Computed values

We ran r²SCAN on Nb₂ScO₆ in P-1, #2 and found that its density of states within about 0.4 eV of the Fermi energy is 0.387 states/eV per atom and its ΔE relative to the P21/c configuration is 8.076 meV/atom.